Formula, Symmetry, Functional, Remark, Result
SrAuP, P-6m2, PET-OMAD-S (machine-learned potential), -, isotropic shear modulus μ (Hill approximation) 36.53 GPa; E_VRH 92.86 GPa; elastic tensor component C11 146.2 GPa; elastic tensor component C12 57.94 GPa; elastic tensor component C13 36.04 GPa; elastic tensor component C33 85.45 GPa
BaCa2O3, Immm, rigid-ion Morse (force field), -, isotropic shear modulus μ (Hill approximation) 34.81 GPa; E_VRH 90.61 GPa; ν_VRH 0.301; isotropic aggregate VP 5.317 km/s; vt (polycrystal) 2.834 km/s; θD from the mean sound velocity 366.9 K
Nb3Mo2WRu3Ni3, P-1, SevenNet-l3i5 (machine-learned potential), -, isotropic shear modulus μ (Hill approximation) 23.71 GPa; E_VRH 68.64 GPa; frequency of the highest optical mode at Γ in the computed cell 211.2 cm^-1; enthalpy of mixing ΔH_mix from the Pmmm end members NbMoRuNi and NbWRuNi -1.055 meV/atom; ν_VRH 0.447; isotropic aggregate VP 4.838 km/s
CuPt7Ge2, Cm, SevenNet-0 (machine-learned potential), -, isotropic shear modulus μ (Hill approximation) 22.55 GPa; E_VRH 64.75 GPa; ν_VRH 0.436; isotropic aggregate VP 3.537 km/s; vt (polycrystal) 1.191 km/s; θD from the mean sound velocity 158.6 K
AuCd2GaTe4, I-42m, SevenNet-0 (machine-learned potential), -, isotropic shear modulus μ (Hill approximation) 9.71 GPa; E_VRH 26.82 GPa; elastic tensor component C11 45.91 GPa; elastic tensor component C12 33.12 GPa; elastic tensor component C13 33.26 GPa; elastic tensor component C33 45.72 GPa
Sn2GeSi5, Cmm2, GFN1-xTB (tight binding), -, isotropic shear modulus μ (Hill approximation) 31.41 GPa; E_VRH 82.08 GPa; ν_VRH 0.307; Vickers hardness (empirical model) 4.743 GPa; isotropic aggregate VP 5.334 km/s; vt (polycrystal) 2.817 km/s
Ba2TlSbO6, I4/m, HSE06, doubtful: the cell is unstable against strain in DFT, isotropic shear modulus μ (Hill approximation) 39.18 GPa; E_VRH 107.2 GPa; elastic tensor component C11 222.0 GPa; elastic tensor component C12 83.77 GPa; elastic tensor component C13 102.9 GPa; elastic tensor component C33 192.1 GPa
AgAl2Te3I, Cm, MACE-MPA-0 (machine-learned potential), -, isotropic shear modulus μ (Hill approximation) 11.13 GPa; E_VRH 28.68 GPa; ν_VRH 0.288; isotropic aggregate VP 2.859 km/s; vt (polycrystal) 1.559 km/s; θD from the mean sound velocity 158.6 K
Cu5SnSb, P4/mmm, PET-OMat-S (machine-learned potential), -, isotropic shear modulus μ (Hill approximation) 22.89 GPa; E_VRH 63.41 GPa; elastic tensor component C11 105.5 GPa; elastic tensor component C12 81.38 GPa; elastic tensor component C13 84.18 GPa; elastic tensor component C33 122.8 GPa
In4N2PSb, P3m1, PET-OMat-S (machine-learned potential), -, isotropic shear modulus μ (Hill approximation) 19.85 GPa; E_VRH 53.78 GPa; elastic tensor component C11 85.45 GPa; elastic tensor component C12 45.39 GPa; elastic tensor component C13 47.63 GPa; elastic tensor component C33 107.3 GPa
Ta2TiMoSi4, Pmm2, PET-OMAD-S (machine-learned potential), -, isotropic shear modulus μ (Hill approximation) 56.75 GPa; E_VRH 153.9 GPa; ν_VRH 0.356; isotropic aggregate VP 5.444 km/s; vt (polycrystal) 2.576 km/s; θD from the mean sound velocity 349.9 K
TiV2Ru, F-43m, PET-MAD-S 1.6 (machine-learned potential), -, isotropic shear modulus μ (Hill approximation) 50.11 GPa; E_VRH 136.6 GPa; elastic tensor component C11 290.3 GPa; elastic tensor component C12 103.3 GPa; elastic tensor component C44 32.12 GPa; ν_VRH 0.363